Simulation summary

| Crystal | Symmetry | Method | Surface energy per unit area [J m⁻²] |
|---|---|---|---|
| LiPtAl2(110) | Fm-3m, No. 225 | DFT-r2SCAN | 1.3 |